Q: What does r2SCAN+U give for ScTaV2O6 (R3, no. 146)?
A: The elastic constant C11 is 274 GPa, the elastic constant C12 is 130 GPa, the elastic constant C13 is 136 GPa, the elastic constant C33 is 263 GPa, the elastic constant C44 is 87.3 GPa and the elastic constant C14 is -8.2 GPa.

Q: What does r2SCAN give for FeSb2 (I4/mcm, no. 140)?
A: The elastic constant C11 is 129 GPa, the elastic constant C12 is 60.1 GPa, the elastic constant C13 is 49.1 GPa, the elastic constant C33 is 135 GPa, the elastic constant C44 is 17.2 GPa and the elastic constant C66 is 46.1 GPa.

Q: What does r2SCAN give for Ir8Pd (I4/mmm, no. 139)?
A: The elastic constant C11 is 630 GPa, the elastic constant C12 is 179 GPa, the elastic constant C13 is 240 GPa, the elastic constant C33 is 582 GPa, the elastic constant C44 is 233 GPa and the elastic constant C66 is 165 GPa.

Task: estimate the r2SCAN result for CaMgAuIn (Amm2, no. 38).
Answer: elastic constant C44 28.4 GPa, elastic constant C55 23.4 GPa and elastic constant C66 47.5 GPa

Task: estimate the r2SCAN+rVV10 result for In3BiSe (P21/m).
Answer: elastic constant C11 48.8 GPa, elastic constant C12 11.1 GPa, elastic constant C13 13.6 GPa, elastic constant C22 60.7 GPa, elastic constant C23 28.4 GPa and elastic constant C33 41.3 GPa

Task: estimate the r2SCAN result for Ca2InVO6 (P21/c, no. 14).
Answer: elastic constant C44 97.7 GPa, elastic constant C55 79.8 GPa, elastic constant C66 85.7 GPa, elastic constant C15 -0.1 GPa, elastic constant C25 -11.3 GPa and elastic constant C35 16.3 GPa

Q: What does r2SCAN give for Sc2ZrNi3 (Cmmm)?
A: The elastic constant C44 is 44.9 GPa, the elastic constant C55 is 47.5 GPa and the elastic constant C66 is 47.8 GPa.

Task: estimate the r2SCAN result for La8Rh2C (C2/m).
Answer: elastic constant C46 -1.3 GPa

Q: What does r2SCAN give for InGa2F9 (P321, no. 150)?
A: The elastic constant C11 is 56.8 GPa, the elastic constant C12 is -18.1 GPa, the elastic constant C13 is 31.2 GPa, the elastic constant C33 is 153 GPa, the elastic constant C44 is 55.9 GPa and the elastic constant C14 is -24.2 GPa.

Task: estimate the r2SCAN result for ScIr5 (Cmmm, no. 65).
Answer: elastic constant C11 473 GPa, elastic constant C12 203 GPa, elastic constant C13 213 GPa, elastic constant C22 458 GPa, elastic constant C23 196 GPa and elastic constant C33 478 GPa

Task: estimate the r2SCAN result for SrCu2Ga3 (Cmcm, no. 63).
Answer: elastic constant C11 125 GPa, elastic constant C12 47.3 GPa, elastic constant C13 41.6 GPa, elastic constant C22 135 GPa, elastic constant C23 63.4 GPa and elastic constant C33 149 GPa

Q: What does r2SCAN give for La3Au7Ge4 (C2/m, no. 12)?
A: The elastic constant C44 is 34.4 GPa, the elastic constant C55 is 27.4 GPa, the elastic constant C66 is 27.1 GPa, the elastic constant C15 is -4.9 GPa, the elastic constant C25 is -9.4 GPa and the elastic constant C35 is 8.3 GPa.

Task: estimate the r2SCAN result for AgMn(SeO4)2 (P-1, no. 2).
Answer: elastic constant C11 116 GPa, elastic constant C12 42.6 GPa, elastic constant C13 28.2 GPa, elastic constant C22 72.1 GPa, elastic constant C23 21.9 GPa and elastic constant C33 37.1 GPa

Q: What does r2SCAN+U give for TiV2O4 (Fd-3m)?
A: The elastic constant C11 is 276 GPa, the elastic constant C12 is 134 GPa and the elastic constant C44 is 65.3 GPa.

Q: What does r2SCAN give for Y3Mg3PdPtCu (P-6)?
A: The elastic constant C11 is 102 GPa, the elastic constant C12 is 53.8 GPa, the elastic constant C13 is 68.0 GPa, the elastic constant C33 is 98.0 GPa and the elastic constant C44 is 33.0 GPa.

Q: What does r2SCAN+U give for BaFe(SeO4)2 (P-1, no. 2)?
A: The elastic constant C24 is -12.8 GPa, the elastic constant C25 is 1.2 GPa, the elastic constant C26 is 1.8 GPa, the elastic constant C34 is 0.1 GPa, the elastic constant C35 is 0.1 GPa and the elastic constant C36 is 0.2 GPa.

Q: What does r2SCAN give for Sc6SbAs2Se3 (C2/m)?
A: The elastic constant C11 is 172 GPa, the elastic constant C12 is 34.5 GPa, the elastic constant C13 is 36.7 GPa, the elastic constant C22 is 151 GPa, the elastic constant C23 is 64.3 GPa and the elastic constant C33 is 146 GPa.

Q: What does r2SCAN give for NaZn(BH4)3 (P21/c, no. 14)?
A: The elastic constant C11 is 17.9 GPa, the elastic constant C12 is 6.2 GPa, the elastic constant C13 is 7.7 GPa, the elastic constant C22 is 18.3 GPa, the elastic constant C23 is 4.7 GPa and the elastic constant C33 is 23.3 GPa.

Task: estimate the r2SCAN result for Ca2Ru5B4 (Fmmm, no. 69).
Answer: elastic constant C11 266 GPa, elastic constant C12 132 GPa, elastic constant C13 90.4 GPa, elastic constant C22 227 GPa, elastic constant C23 133 GPa and elastic constant C33 319 GPa

Q: What does r2SCAN+rVV10 give for BaHfSe3 (P-1)?
A: The elastic constant C24 is 1.2 GPa, the elastic constant C25 is -1.5 GPa, the elastic constant C26 is -1.4 GPa, the elastic constant C34 is 0.1 GPa, the elastic constant C35 is 1.1 GPa and the elastic constant C36 is 0.8 GPa.

Q: What does r2SCAN give for Sr2YGaS5 (Cmc21, no. 36)?
A: The elastic constant C44 is 23.5 GPa, the elastic constant C55 is 39.0 GPa and the elastic constant C66 is 32.3 GPa.

Q: What does r2SCAN+rVV10 give for BaAg5S4 (P-1, no. 2)?
A: The elastic constant C45 is 5.3 GPa, the elastic constant C46 is 3.5 GPa and the elastic constant C56 is 7.0 GPa.

Q: What does r2SCAN+U give for KMnO2 (P21/m, no. 11)?
A: The elastic constant C44 is 14.9 GPa, the elastic constant C55 is 26.7 GPa, the elastic constant C66 is 16.4 GPa, the elastic constant C15 is -2.6 GPa, the elastic constant C25 is 1.9 GPa and the elastic constant C35 is 11.5 GPa.

Task: estimate the r2SCAN result for CrCo2B4 (Immm).
Answer: elastic constant C11 459 GPa, elastic constant C12 173 GPa, elastic constant C13 184 GPa, elastic constant C22 542 GPa, elastic constant C23 182 GPa and elastic constant C33 615 GPa

Q: What does r2SCAN+rVV10 give for MgZn2Te3 (Cc, no. 9)?
A: The elastic constant C44 is 17.8 GPa, the elastic constant C55 is 17.1 GPa, the elastic constant C66 is 22.0 GPa, the elastic constant C15 is 7.1 GPa, the elastic constant C25 is -6.6 GPa and the elastic constant C35 is -0.2 GPa.

Q: What does r2SCAN+U give for Ni2O(BO3) (Pnma, no. 62)?
A: The elastic constant C11 is 317 GPa, the elastic constant C12 is 110 GPa, the elastic constant C13 is 111 GPa, the elastic constant C22 is 245 GPa, the elastic constant C23 is 90.1 GPa and the elastic constant C33 is 377 GPa.

Task: estimate the r2SCAN result for Ge2OF5 (C2/m, no. 12).
Answer: elastic constant C44 26.8 GPa, elastic constant C55 24.2 GPa, elastic constant C66 21.5 GPa, elastic constant C15 24.7 GPa, elastic constant C25 1.5 GPa and elastic constant C35 3.8 GPa

Task: estimate the r2SCAN result for YRh4CuSn2 (R-3m).
Answer: elastic constant C11 264 GPa, elastic constant C12 136 GPa, elastic constant C13 110 GPa, elastic constant C33 159 GPa, elastic constant C44 40.7 GPa and elastic constant C14 -24.3 GPa

Task: estimate the r2SCAN+U result for Zn2NiIrO6 (P21/c, no. 14).
Answer: elastic constant C11 277 GPa, elastic constant C12 129 GPa, elastic constant C13 122 GPa, elastic constant C22 326 GPa, elastic constant C23 134 GPa and elastic constant C33 253 GPa

Q: What does r2SCAN+U give for SrMo2(PO4)3 (P-1)?
A: The elastic constant C44 is 66.9 GPa, the elastic constant C55 is 61.7 GPa, the elastic constant C66 is 39.8 GPa, the elastic constant C14 is 9.9 GPa, the elastic constant C15 is 1.8 GPa and the elastic constant C16 is 5.4 GPa.

Task: estimate the r2SCAN result for V5Mo4Zn (P4/mmm, no. 123).
Answer: elastic constant C11 349 GPa, elastic constant C12 154 GPa, elastic constant C13 127 GPa, elastic constant C33 282 GPa, elastic constant C44 46.9 GPa and elastic constant C66 59.5 GPa

Task: estimate the r2SCAN+rVV10 result for Bi3Te2S2 (C2/m, no. 12).
Answer: elastic constant C46 -4.7 GPa